DFT-PBEsol run on cubic MgScIrNi [F-43m, #216], Au_Ir, 1 of 8 replaced finished: average DOS within approximately ±0.4 eV of the Fermi level = 0.469 states/eV per atom
DFT-r2SCAN run on monoclinic Pt8Bi [C2/m, #12] finished: average DOS within approximately ±0.4 eV of the Fermi level = 1.014 states/eV per atom
DFT-r2SCAN run on trigonal WMoAl10 [P312, #149], W_Al (q = 0) (site 2 of 5), 36-atom simulation cell finished: average DOS within approximately ±0.4 eV of the Fermi level = 0.280 states/eV per atom
r2SCAN+rVV10 run on tetragonal Ta3Si2 [P4/mbm, #127] finished: average DOS within approximately ±0.4 eV of the Fermi level = 0.489 states/eV per atom